DFT results

## tetragonal Cd4CsP3 in P4/mmm
r2SCAN+rVV10 results
formation energy: -0.29 eV per atom

## tetragonal CoRbO2 in I-42d
r2SCAN results
formation energy: -1.43 eV per atom

## trigonal Al2ErGe2 in P-3m1
r2SCAN results
formation energy: -0.47 eV per atom

## monoclinic SnLi2O3 in C2/m
r2SCAN results
formation energy: -2.06 eV per atom

## half-Heusler NiGdSb
r2SCAN results
formation energy: -0.95 eV per atom

## trigonal CuGeI3 in P-3m1
r2SCAN+rVV10 results
formation energy: -0.26 eV per atom

## orthorhombic GaRh2La2 in Cmce
r2SCAN results
formation energy: -0.83 eV per atom

## tetragonal Hf2Te in I4/mmm
r2SCAN+rVV10 results
formation energy: -0.38 eV per atom

## cubic PbCs2Cl6 in Fm-3m
r2SCAN+rVV10 results
formation energy: -1.69 eV per atom

## rhombohedral Ti2Mg3O5 in R-3m
r2SCAN results
formation energy: -2.86 eV per atom

## Ca3Al2Si3O12 in Ia-3d
HSE06+D3 results
formation energy: -3.27 eV per atom
expt.: formation enthalpy -6632.9 kJ/mol (grossular, 298 K)

## rhombohedral LaBN2 in R-3m
r2SCAN+rVV10 results
formation energy: -1.50 eV per atom

## trigonal In2Ti2N in P-3m1
r2SCAN+rVV10 results
formation energy: -0.88 eV per atom

## rhombohedral Sn2Rb2O3 in R-3m
vdW-DF-cx results
formation energy: -1.51 eV per atom

## orthorhombic NiMnP in Pnma
r2SCAN results
formation energy: -0.64 eV per atom

## tetragonal GaLaSi in I4_1md
r2SCAN results
formation energy: -0.81 eV per atom